When an Al atom (bonded to O and 2 C, and to 2 Ir of the surface) of intact adsorbed AlMe2(OiPr) on bare (111)-oriented iridium surface (surface concentration Γ = 0.98 nm⁻²) is calculated with RPBE ΔSCF on r2SCAN+rVV10 geometries (remark: its lab check passed, but had no case like this; partly dissociated, with a bond stretched by over 18%; its calibration, in a metal, may not carry over), the aluminum 2p3/2 electron binding energy below the Fermi level after calibration against a single experimental peak is 72.92 eV.
We ran HSE06 ΔSCF on r2SCAN+rVV10 geometries on a surface Al atom (bonded to 5 O, and to Cl of the adsorbate; 1.9 Å below the adsorbate-free surface's top heavy atom) beside intact adsorbed InCl3 on amorphous Al2O3 with 7.2 OH groups/nm² (surface concentration Γ = 0.90 nm⁻²) (remark: its lab check passed, but had no case like this; one small patch, and a learned potential made the glass; the surface is metastable, as it has a lower form; its calibration, in a metal, may not carry over; a bond of the surface opens) and found that its Al 2p3/2 core-electron binding energy (CEBE) from the adsorbate-free substrate's vacuum level on a scale anchored to one measured line is 79.81 eV.
When a surface Al atom (bonded to 6 Ni and 4 Al, and to Cl of the adsorbate; level with the adsorbate-free surface's top heavy atom) beside reacted Si2Cl6 (split into Cl5Si2 (on Ni) and Cl (on Al and Ni)) on bare, unpassivated (110) NiAl (surface concentration Γ = 1.08 nm⁻²) is calculated with PBEsol ΔSCF on r2SCAN+rVV10 geometries (remark: its lab check passed, but had no case like this; its calibration, in a metal, may not carry over; other products may be lower), the aluminum 2p3/2 electron binding energy below the Fermi level after calibration against a single experimental peak is 72.96 eV.
When an Al atom (in C2H6Al; bonded to 2 C, and to Cl of the surface) of reacted AlMe3 (split into C2H6AlCl (with Cl from the slab, with no bond to the surface) and CH3 (on Si)) on Si(100)-(2×1) with the dangling bond of every dimer atom saturated by one Cl (surface concentration Γ = 0.85 nm⁻²) is calculated with HSE06 ΔSCF on r2SCAN+rVV10 geometries (remark: its lab check passed, but had no case like this; its calibration, in a metal, may not carry over; other products may be lower), the Al 2p3/2 core-electron binding energy (CEBE) from the adsorbate-free substrate's vacuum level on a scale anchored to one measured line is 79.33 eV.
When a surface Al atom (bonded to 6 Ru and 4 Al, and to Ta of the adsorbate; level with the adsorbate-free surface's top heavy atom) beside intact adsorbed TaF5 on bare, unpassivated (110) RuAl (surface concentration Γ = 1.00 nm⁻²) is calculated with r2SCAN ΔSCF on r2SCAN+rVV10 geometries (remark: its lab check passed, but had no case like this; its calibration, in a metal, may not carry over), the aluminum 2p3/2 electron binding energy below the Fermi level after calibration against a single experimental peak is 71.80 eV.
When a surface Al atom (bonded to H and 6 Al; 0.4 Å above the adsorbate-free surface's top heavy atom) beside reacted HBr (split into Br (on Al) and H (on Al)) on bare (111)-oriented aluminum surface (surface concentration Γ = 0.91 nm⁻²) is calculated with r2SCAN ΔSCF on r2SCAN+rVV10 geometries (remark: its lab check passed, but had no case like this; other products may be lower), the aluminum 2p3/2 electron binding energy below the Fermi level after calibration against a single experimental peak is 72.42 eV, the ΔEB(Al 2p3/2) relative to the substrate line is -0.23 eV, the Al 2p3/2 XPS shift due to initial-state effects, measured from the substrate's own peak is -0.30 eV and the Al 2p3/2 XPS shift due to final-state effects, measured from the substrate's own peak is 0.07 eV.
When a surface Al atom (bonded to F and 3 N; 1.7 Å below the adsorbate-free surface's top heavy atom; one of 2 alike) beside intact adsorbed HfCl4 on AlN(0001) with a 3:4 ratio of adsorbed F to top-layer Al (surface concentration Γ = 1.00 nm⁻²) is calculated with PBEsol ΔSCF on r2SCAN+rVV10 geometries (remark: its lab check passed, but had no case like this; the slab has an unscreened polarization field; the slab's own field lowers the top's lines by roughly 0.55 eV against the substrate's; its calibration, in a metal, may not carry over; a bond of the surface opens), the Al 2p3/2 core-electron binding energy (CEBE) from the adsorbate-free substrate's vacuum level on a scale anchored to one measured line is 79.56 eV.
When an Al atom (in CH3Al; bonded to C, and to 3 Co of the surface) of reacted AlMe2Cl (split into CH3Al (on Co), CH3 (on Co) and Cl (on Co)) on bare Co(0001) (coverage 1.19 per nm²) is calculated with r2SCAN ΔSCF on r2SCAN+rVV10 geometries (remark: its lab check passed, but had no case like this; its calibration, in a metal, may not carry over; other products may be lower), the aluminum 2p3/2 electron binding energy below the Fermi level after calibration against a single experimental peak is 72.47 eV.